Relaxed structures from a DFT study of a Ge vacancy near the interface of HfO2/SiO2 on Si0.5Ge0.5(001) strained to Si

They can include metastable forms and reference structures, such as a clean host or a free molecule. Learned potentials proposed many of the starting structures, and made any amorphous part.

A periodic cell (Ge79H8Hf66O260Si164, charge -1, net moment 1 μB), relaxed in HSE06:
577
Lattice="10.8885 10.8885 0 -10.8885 10.8885 0 1.0953 -0.3708 38.3968" pbc="T T T"
O -8.052 13.616 0.012
O 2.842 13.618 0.007
O -2.58 8.105 0.057
Si -1.437 9.254 0.149
O -2.58 18.997 0.062
Si 1.957 7.044 0.248
Si -6.871 9.427 0.238
Si 4.019 9.428 0.235
Si -6.871 14.729 0.176
Si 4.022 14.732 0.171
Si 1.959 17.932 0.248
Si -1.435 20.145 0.151
Si 1.588 1.719 0.281
Si 1.594 12.609 0.277
Si -1.793 3.6 0.449
Si -3.684 6.955 0.35
Si 7.466 12.679 0.443
Si -3.683 17.846 0.355
Si -3.424 12.678 0.45
Si -1.792 14.487 0.455
Si 0.192 8.095 1.446
Si 0.194 18.984 1.447
Ge -5.3 8.213 1.531
Ge 5.588 8.217 1.533
Si -8.07 10.966 1.508
Si 2.822 10.968 1.506
Si 3.002 5.471 1.582
Si -2.431 10.909 1.579
Si 8.455 10.915 1.578
Si -5.261 13.624 1.559
Si 5.631 13.626 1.553
Si 3.008 16.358 1.58
Ge 0.054 2.786 1.675
Si -2.595 5.396 1.685
Ge 0.061 13.672 1.673
Si -2.593 16.286 1.691
Si -1.143 6.775 2.932
Ge -9.367 9.506 2.893
Ge 1.523 9.508 2.886
Si -6.655 12.256 2.917
Si 4.239 12.26 2.913
Si -1.138 17.668 2.936
Ge 1.526 4.185 2.985
Ge -6.587 6.828 3.027
Ge 4.294 6.833 3.025
Ge -3.894 9.582 2.952
Ge 6.994 9.59 2.952
Ge 1.534 15.072 2.982
Ge -1.161 1.313 3.111
Ge -3.98 4.082 3.068
Ge -1.152 12.195 3.105
Ge -3.981 14.972 3.071
Si 2.893 2.73 4.309
Si -2.522 8.145 4.3
Si -5.325 10.9 4.346
Si 5.563 10.91 4.349
Si 2.902 13.62 4.31
Si -2.519 19.044 4.298
Si -2.556 2.732 4.426
Si 0.14 5.482 4.412
Si -7.983 8.21 4.36
Si 2.899 8.219 4.36
Si -2.548 13.612 4.415
Si 0.151 16.369 4.409
Ge -5.273 5.475 4.501
Ge 5.608 5.481 4.495
Ge -10.654 10.833 4.452
Ge 0.242 10.828 4.453
Ge 1.587 1.398 5.81
Si -1.195 4.096 5.798
Ge 4.165 4.086 5.794
Ge 1.542 6.84 5.755
Ge -3.841 6.856 5.84
Ge 7.045 6.865 5.824
Si -6.637 9.541 5.773
Ge -1.232 9.489 5.781
Ge 9.653 9.501 5.789
Si 4.248 9.553 5.771
Ge -3.927 12.231 5.754
Ge 6.954 12.24 5.77
Ge 1.6 12.284 5.806
Si -1.186 14.978 5.782
Ge 4.172 14.973 5.804
Ge 1.555 17.72 5.759
Si 0.14 2.731 7.188
Si -2.508 5.442 7.23
Si 2.868 5.495 7.186
Si -5.296 8.19 7.194
Ge 0.163 8.162 7.218
Si 5.59 8.201 7.177
Si -7.956 10.895 7.192
Si -2.552 10.893 7.162
Si 2.935 10.899 7.208
Si 8.33 10.907 7.18
Ge -5.289 13.619 7.17
Si 0.154 13.615 7.175
Ge 5.589 13.617 7.202
Si -2.512 16.325 7.191
Si 2.883 16.38 7.204
Ge 0.17 19.049 7.204
Si 4.243 6.82 8.549
Si -1.205 12.241 8.536
Ge -3.915 4.099 8.624
Ge 1.529 4.109 8.567
Si -6.64 6.816 8.588
Ge -3.888 9.536 8.579
Ge 6.992 9.537 8.582
Ge -9.342 9.554 8.605
Ge 1.542 9.558 8.617
Ge -6.643 12.268 8.615
Si 9.673 12.251 8.569
Ge -3.909 14.989 8.59
Ge 1.533 14.989 8.572
Ge -1.208 17.696 8.629
Ge -1.202 6.818 8.675
Ge 4.237 12.267 8.66
Si 5.556 5.461 9.943
Si -2.549 13.559 9.936
Si 2.932 2.813 9.974
Si -7.965 8.175 9.99
Si 2.926 8.161 9.971
Si 8.335 8.191 10.015
Ge -5.226 10.923 10.02
Si 0.088 10.887 9.967
Si 10.984 10.875 9.963
Si 8.321 13.568 9.996
Si 2.902 13.693 10.023
Ge 0.172 16.331 10.041
Si 5.568 16.345 10.003
Ge 0.199 5.447 10.076
Si -2.554 8.221 10.054
Ge 5.653 10.9 10.055
Ge 1.545 1.371 11.218
Ge 6.966 6.766 11.334
Ge 1.492 12.267 11.281
Ge -1.282 4.081 11.401
Si 4.318 4.093 11.405
Ge -3.944 6.819 11.39
Ge -6.604 9.537 11.402
Ge 4.265 9.495 11.418
Si 9.659 9.537 11.425
Ge -1.31 14.974 11.361
Ge 1.552 17.746 11.434
Ge 1.616 6.847 11.469
Si -1.232 9.586 11.464
Ge 7.017 12.249 11.535
Ge -3.896 12.315 11.476
Si 4.267 15.011 11.459
Si -7.945 11.021 12.648
Ge 0.151 2.649 12.673
Si 2.883 10.957 12.655
Ge 0.091 13.578 12.718
Si -2.616 5.473 12.812
Si 3.04 5.475 12.829
Si 0.142 8.201 12.79
Si -2.818 16.143 12.772
Si 2.95 16.418 12.835
Si 0.085 19.05 12.803
Ge 5.654 8.109 12.859
Ge -5.236 8.195 12.91
Si 8.325 10.786 12.949
Si -2.59 10.908 12.927
Si 5.588 13.629 12.886
Si -5.082 13.856 12.863
Ge 1.549 4.077 13.989
Ge -9.311 9.619 13.986
Ge 1.512 14.997 14.029
Si -1.377 17.609 14.031
Si -1.223 6.834 14.143
Ge 1.563 9.607 14.066
Si -6.551 12.323 14.065
Si 4.209 12.185 14.155
Ge 9.736 12.192 14.223
Ge -1.335 12.391 14.305
Ge 6.933 15.02 14.307
Ge 4.428 6.695 14.423
Ge 4.177 17.811 14.385
Ge 6.994 9.402 14.467
Ge -3.88 9.554 14.472
Si 2.68 2.519 15.318
Si -0.006 5.231 15.306
Si -0.064 16.185 15.303
Si 2.604 13.409 15.361
Si 0.554 0.236 15.461
Si -2.199 2.992 15.467
Si 3.286 8.699 15.508
Si -7.665 8.856 15.505
Si 5.041 10.394 15.478
Si -5.865 10.519 15.46
Si 0.441 11.157 15.524
Si -5.062 5.798 15.647
Si -2.41 14.184 15.633
O -3.704 15.218 15.583
Si 8.074 7.56 15.727
Si -4.501 16.665 15.743
Si -2.647 7.849 15.759
O 1.627 1.394 15.874
O -1.087 4.122 15.913
O 1.501 12.335 15.906
O -1.105 15.1 16.008
O -3.844 6.793 16.076
H 0.732 5.881 16.411
H 0.666 16.933 16.353
O 3.128 3.317 16.669
O 3.1 14.172 16.713
O 8.178 13.115 16.817
O 0.319 10.31 16.932
H 5.289 10.858 16.875
H -5.618 10.975 16.86
O -2.749 13.199 16.889
O 0.269 21.236 16.877
O 2.498 8.68 16.985
O 2.443 19.638 16.981
O 5.139 16.309 17.073
O 5.559 5.658 17.16
O -1.947 8.069 17.244
O -2.132 18.707 17.246
Si 1.305 9.385 17.847
Si 1.228 20.327 17.827
Si 2.666 3.445 18.209
O 1.137 4.033 18.346
O -0.816 5.924 18.329
Si 7.912 13.626 18.323
Si 2.639 14.242 18.258
O 6.536 14.472 18.256
Si -2.994 13.636 18.419
O 1.126 14.853 18.398
O -0.759 16.786 18.387
Si 5.428 4.772 18.492
Si -1.07 7.512 18.497
O 0.359 8.262 18.524
O -4.373 14.475 18.464
Si 5.348 15.541 18.462
Si -1.136 18.352 18.487
O 0.236 19.212 18.459
O -1.593 3.473 18.787
O 3.885 4.354 18.815
Si -0.322 4.502 18.942
O 2.711 12.764 18.882
O -8.147 12.88 18.906
O -1.601 14.353 18.89
O 1.997 10.246 19.034
O -8.972 10.335 18.994
O 3.87 15.062 18.951
Si -0.31 15.36 19.007
O -3.356 12.354 19.301
O 7.512 12.41 19.288
O -4.942 5.584 19.646
O 5.947 5.676 19.729
Si 2.103 11.64 19.847
Si -8.793 11.722 19.816
O -1.835 7.764 19.941
O -1.872 18.62 19.948
O 0.61 1.367 20.221
O 0.605 12.161 20.226
O -4.176 10.063 20.315
O 6.727 10.085 20.301
O -0.112 4.711 20.523
Si -3.304 11.417 20.593
Si 7.588 11.449 20.568
O -0.078 15.587 20.581
O -1.713 11.128 20.806
O 9.185 11.171 20.755
Si -4.472 5.188 21.143
O -7.926 11.509 21.161
O 2.969 11.484 21.197
Si -4.468 16.092 21.197
Si -0.45 1.064 21.372
O -3.026 4.538 21.406
Si -0.452 11.919 21.394
O -3.024 15.433 21.441
Si -1.65 7.994 21.537
Si -1.655 18.87 21.539
Hf -4.851 8.79 21.633
Hf 6.053 8.802 21.618
O -4.473 6.658 21.847
O -5.566 15.042 21.8
O 5.319 15.049 21.786
O 6.415 6.664 21.921
O -0.484 8.94 21.942
O -0.49 19.83 21.917
O 3.303 5.771 22.009
O -3.772 12.091 21.975
O 7.128 12.101 21.964
O 3.29 16.655 22.007
Hf -1.126 4.481 22.131
O -0.822 2.427 22.24
O -6.7 8.236 22.209
O 4.21 8.239 22.232
O -0.816 13.298 22.242
Hf -1.127 15.357 22.163
O -1.533 6.578 22.382
O -2.992 8.558 22.368
O 7.899 8.567 22.37
O -1.531 17.467 22.405
O 2.882 3.166 22.504
Si 3.926 4.378 22.541
O 1.612 7.715 22.48
O 2.885 14.048 22.515
Si 3.924 15.265 22.535
O 1.597 18.599 22.478
O 0.203 0.29 22.642
Si 3.069 7.199 22.709
O 0.21 11.17 22.671
Si 3.056 18.085 22.703
O -5.438 10.262 22.907
O 5.478 10.255 22.904
Hf -7.723 11.935 23.076
Hf 3.168 11.933 23.108
Hf 0.733 20.132 23.44
O 0.428 4.818 23.474
Hf 0.745 9.24 23.456
O 0.426 15.703 23.495
O -8.258 9.974 23.596
O 2.641 9.966 23.615
Hf -3.266 6.642 23.654
Hf -3.262 17.535 23.686
Hf 6.623 11.745 23.849
Hf -4.275 11.741 23.856
O -5.97 12.823 23.897
O 4.93 12.827 23.899
O 1.624 1.826 24.046
O 1.622 12.717 24.062
O 3.877 4.604 24.194
O -4.377 5.02 24.159
O 3.879 15.499 24.189
O -4.376 15.903 24.173
Hf -0.414 1.552 24.268
O -1.994 4.877 24.273
Hf -0.414 12.437 24.285
O -2.445 12.881 24.343
O 8.445 12.879 24.337
O -1.993 15.77 24.298
O 3.394 7.215 24.381
O -4.968 7.62 24.373
O 5.927 7.616 24.423
O 3.388 18.112 24.375
Hf 1.876 3.836 24.504
Hf -6.411 9.207 24.456
Hf 4.495 9.197 24.455
Hf 1.882 14.726 24.515
O 0.617 7.834 24.988
O 0.621 18.728 24.984
Hf -0.424 6.04 25.058
O -2.118 7.45 25.111
O -0.213 10.615 25.065
O 10.674 10.618 25.05
Hf -0.42 16.934 25.072
O -2.106 18.351 25.133
O -4.631 10.16 25.224
O 6.261 10.169 25.225
Hf 5.082 5.922 25.333
Hf 7.541 14.506 25.343
Hf 5.083 16.82 25.32
O -7.138 11.216 25.403
O 3.75 11.231 25.4
Hf -3.35 14.503 25.355
O 0.151 3.07 25.582
O 0.153 13.959 25.596
O 1.413 5.489 25.787
O 1.417 16.381 25.796
O -4.284 12.572 25.856
O 6.613 12.577 25.856
Hf -6.321 13.081 26.027
Hf 4.578 13.085 26.034
O 2.746 3.011 26.221
O 2.753 13.901 26.229
Hf 2.195 7.323 26.34
O -5.269 14.897 26.275
O 5.626 14.907 26.264
Hf 2.197 18.215 26.34
O -7.141 8.781 26.359
O 3.745 8.784 26.355
O -4.152 6.28 26.659
O 6.744 6.267 26.669
O 3.791 6.035 26.845
O 3.796 16.924 26.838
O -1.063 6.004 26.934
O -2.245 9.773 26.851
O 8.649 9.777 26.858
O -1.059 16.891 26.948
Hf -2.548 7.587 27.11
Hf 8.341 7.588 27.126
Hf -0.323 10.43 27.118
Hf 10.569 10.438 27.109
Hf -4.027 10.65 27.084
Hf 6.866 10.653 27.084
O 1.495 0.779 27.181
O -2.863 3.763 27.239
O 1.319 9.125 27.202
Hf -7.831 10.477 27.243
Hf 3.058 10.478 27.238
O 1.493 11.665 27.186
O 1.317 20.015 27.202
O -2.865 14.645 27.251
O -0.92 1.464 27.37
O -0.924 12.346 27.374
Hf 0.974 2.717 27.486
Hf 0.973 13.602 27.493
O -6.164 11.8 27.678
O 4.732 11.795 27.676
O -4.349 8.831 27.891
O 6.543 8.831 27.892
Hf -4.341 4.924 28.223
Hf -4.339 15.81 28.238
O -0.876 7.941 28.348
O 1.978 6.907 28.397
O 1.984 17.799 28.397
O -0.881 18.825 28.363
O -0.464 3.92 28.528
O -3.593 12.032 28.513
O 7.298 12.036 28.511
O -0.466 14.802 28.536
O 2.278 3.79 28.647
O 2.275 14.681 28.65
Hf -1.978 13.386 28.713
Hf 8.911 13.394 28.707
Hf 3.416 5.473 28.825
O -5.946 14.582 28.815
O 4.944 14.576 28.796
Hf 3.416 16.362 28.82
O -2.826 6.18 28.872
O -2.826 17.063 28.887
Hf -0.894 5.863 29.074
Hf -0.894 16.745 29.085
O -5.633 6.402 29.175
O 5.254 6.405 29.178
O -8.083 9.724 29.206
O 2.809 9.724 29.203
O -0.229 10.332 29.199
O 10.661 10.334 29.191
Hf 0.869 8.514 29.306
Hf 0.866 19.402 29.306
Hf -5.259 12.777 29.533
Hf 5.631 12.778 29.529
O 0.957 1.872 29.682
Hf -5.085 8.338 29.718
Hf 5.802 8.342 29.719
O 0.958 12.758 29.686
O -3.555 14.352 29.743
O 7.334 14.359 29.736
O -5.447 10.491 29.977
O 5.442 10.493 29.978
O -7.123 12.402 30.226
O 3.766 12.404 30.223
O 0.211 6.94 30.439
O 0.219 17.823 30.442
Hf 2.391 2.975 30.528
Hf 2.391 13.864 30.53
O -1.583 12.76 30.601
O 9.304 12.764 30.593
O 2.925 5.111 30.704
O -3.474 8.218 30.701
O 7.412 8.218 30.701
O 2.934 15.998 30.704
Hf -7.241 10.373 30.852
Hf 3.647 10.375 30.851
Hf 0.04 11.375 30.913
Hf 10.927 11.376 30.906
O -1.312 4.651 31.079
O -1.313 15.538 31.084
O -6.438 8.487 31.223
O 4.448 8.489 31.223
O 0.935 9.359 31.214
O 0.927 20.247 31.212
O -5.002 13.386 31.576
O 5.886 13.392 31.571
Hf -2.925 14.128 31.733
Hf 7.963 14.131 31.726
O 1.978 0.846 31.924
O 1.982 11.736 31.925
O 1.098 3.687 31.987
O 1.098 14.578 31.987
Si -0.271 4.493 32.293
Si -3.139 8.406 32.268
Si 7.749 8.406 32.267
Si -0.271 15.382 32.298
O 3.542 3.389 32.386
O -3.78 4.924 32.412
O 3.541 14.276 32.389
O -3.781 15.809 32.418
O -1.682 7.841 32.522
Hf 0.307 7.865 32.474
O -1.683 18.729 32.521
Hf 0.306 18.754 32.475
O 2.433 7.216 32.586
O -3.385 9.949 32.649
O 7.502 9.949 32.647
O -0.974 10.984 32.605
O 9.912 10.987 32.598
O 2.433 18.105 32.586
Hf 2.55 5.189 32.785
Si -6.029 13.489 32.843
Si 4.862 13.49 32.841
Hf 2.551 16.079 32.784
O 0.387 5.81 32.939
O 7.845 12.592 32.95
O 0.387 16.699 32.944
O -7.642 9.841 33.022
O 3.249 9.842 33.023
O -3.041 12.59 32.958
O -4.346 7.589 33.081
O 6.543 7.589 33.082
Si 8.445 11.136 33.249
O -6.609 12.008 33.202
O 4.285 12.008 33.199
O 4.767 5.955 33.27
Hf -6.796 7.955 33.288
Hf 4.092 7.955 33.289
Si -2.442 11.133 33.255
Si -8.116 11.362 33.315
Si 2.778 11.363 33.315
O 4.767 16.843 33.268
O -1.078 3.577 33.396
Si -4.474 5.94 33.42
Si 6.414 5.94 33.423
O -1.077 14.465 33.4
O -5.438 14.199 34.184
O 5.454 14.201 34.18
O 0.321 8.713 34.265
O 0.319 19.603 34.265
O 1.945 0.776 34.627
O 1.948 11.668 34.625
O 2.475 5.21 34.742
O 2.477 16.099 34.741
O -3.67 5.842 34.833
O -3.671 16.732 34.836
O -2.594 10.953 34.876
O 8.294 10.956 34.87
Si -0.873 3.424 35.059
O 3.454 7.619 35.141
Si -0.872 14.312 35.063
O 3.455 18.507 35.141
O 0.648 2.868 35.41
O 0.649 13.758 35.412
O -1.222 4.904 35.585
O -1.598 7.452 35.576
O -2.07 13.387 35.582
O 8.817 13.388 35.578
O -1.223 15.792 35.589
O -1.597 18.341 35.578
O 3.508 2.519 35.656
Si -0.106 8.133 35.7
O 3.51 13.412 35.654
Si -5.757 13.671 35.711
Si 5.133 13.674 35.708
Si -0.106 19.022 35.701
Si 1.981 1.935 35.771
Si -2.369 6.048 35.795
Si 2.478 6.458 35.765
O -4.667 12.45 35.826
O 6.221 12.451 35.824
Si 1.983 12.826 35.77
Si -2.37 16.937 35.799
Si 2.479 17.346 35.765
Si -3.056 12.127 35.885
Si 7.832 12.127 35.88
O 0.971 6.982 36.045
O 0.973 17.872 36.045
O -0.055 9.2 36.951
O -5.431 14.658 36.967
O 5.461 14.662 36.962
O -0.053 20.089 36.953
O 1.897 1.221 37.218
O 2.89 5.887 37.227
O 1.902 12.11 37.215
O 2.89 16.775 37.228
O -2.983 5.955 37.291
O -2.982 16.846 37.295
H -5.183 9.611 37.388
H 5.705 9.607 37.382
O -2.743 11.672 37.388
O 8.146 11.671 37.382
H -0.238 3.647 37.507
H -0.243 14.53 37.511
O -6.896 7.94 38.219
O 3.992 7.941 38.221
